Within r2SCAN shifted to the HSE06 gap, Rb$_{2}$Pb(CO$_{3}$)$_{2}$ in R-3m is found to have a refractive index at 589 nm (across c) of 1.80 and a refractive index at 589 nm (along c) of 1.63. C$_{10}$H$_{10}$N$_{8}$ in P2$_{1}$/c was studied in r2SCAN+rVV10 shifted to the HSE06 gap, where its refractive index at 589 nm (nearly perpendicular to the ab plane) equals 2.03, its refractive index at 589 nm (at 5° from a) equals 2.11 and its refractive index at 589 nm (along b) equals 3.68. Within r2SCAN+rVV10 shifted to the HSE06 gap, 6H-lead diiodide in P3m1 is found to have a refractive index at 589 nm (across c) of 2.68 and a refractive index at 589 nm (along c) of 2.62. Experiment gives PbI2 (P-3m1) a refractive index of 2.8 (at 589 nm, in the basal plane) and a refractive index of 2.13 (at 589 nm, along c). Mn$_{3}$Cr$_{2}$Sb(PO$_{4}$)$_{6}$ in P1 was studied in r2SCAN+U shifted to the HSE06 gap, where its refractive index at 589 nm (at 46° from b) equals 1.51, its refractive index at 589 nm (at 45° from a) equals 1.62 and its refractive index at 589 nm (at 30° from c) equals 1.97.